Computed values

Calculations on Mn$_8$N (1 1 1) (space group Fm$\bar{3}$m, No. 225) (film 8.2 angstroms in thickness) with PBEsol (remark: doubtful) yield a magnetic moment of 0.40 μB per atom.
With HSE06, we obtain for Co$_4$PtNi$_8$ (1 1 0) (space group C2/m, No. 12) (film 9.6 angstroms in thickness) a magnetic moment of 1.20 μB per atom.
Calculations on Ba$_2$SrFeO$_6$ (space group I4/m, No. 87) with HSE06 yield a magnetic moment of 0.40 μB per atom.
Calculations on La$_2$ZnCrO$_6$ (11$\bar{2}$0) (space group R$\bar{3}$, No. 148) (film 5.5 angstroms in thickness) with PBEsol yield a magnetic moment of 0.20 μB per atom.